[DFT-r2SCAN] α-CsReO4 in I41/amd, (001) surface, 14.7 Å film: IP = 7.68 eV
[PBEsol+D3] NaAg3C2O6 in P-3m1 (remark: doubtful: the cell and its end members may not have kept one structure): mixing energy relative to Na2CO3 and Ag2CO3 in the P63/mmc structure = -9.488 meV/atom
[DFT-PBE] CaS in R-3m, No. 166, neutral S vacancy (VS), biaxial ε∥ = +1.2% on (111), 32 atoms/cell: mean outward displacement of first-shell atoms from the defect site = -0.002 angstrom, maximum atomic displacement in the host lattice = 0.007 angstrom
[LAK] K4SnI6 in Pbam, No. 55: computed energy gap = 3.01 eV
[DFT-PBEsol] Hf2N2S in P63/mmc, No. 194, As-for-S substitution (AsS), 1/6 substitution: substitution energy = 2.83 eV
[RPBE] PdIr in R-3m, (10-11) surface, 7.1 Å film: work function φ = 4.71 eV
[DFT-PBE] Ta2AsP in Imm2, neutral As vacancy, 36-atom cell: mean outward displacement of first-shell atoms from the defect site = -0.018 angstrom, maximum atomic displacement in the host lattice = 0.051 angstrom
[PBE+D3(BJ)] 2H-SiC, Ge-for-C substitution (GeC), 1/18 substitution: computed maximum gap around the Fermi energy = 1.587 eV, computed occupied-unoccupied gap = 1.587 eV; vs expt.: undoped SiC (2H, P63mc): band gap 3.2 eV
[PET-OMat-S (machine-learned potential)] GdZnSi in P-6m2: average volume per atom = 20.3 Å^3/atom
[DFT-PBE] YB2C2 in P4/mbm, No. 127, S-for-B substitution (SB), 1/16 substitution: DOS within ~0.4 eV of EF = 0.182 states/eV per atom
[EAM (force field)] Cu (110), 8.8 Å thick: surface energy = 1.48 J m-2; vs expt.: Cu (Fm-3m): mean surface energy 1.67 J/m²
[optB88-vdW] Ti2HfSnS8 in C222, No. 21 (remark: doubtful: it includes the strain energy of another functional's geometry): formation energy per atom = -1.13 eV/atom